Ru₂AgCu₅ [P3m1], uniaxially strained by -3% along [0001] by PBEsol => average DOS within approximately ±0.2 eV of the Fermi level 0.807 states/eV per atom, strain energy 9.284 meV per atom, axial stress under uniaxial loading (tensile positive) -7.753 GPa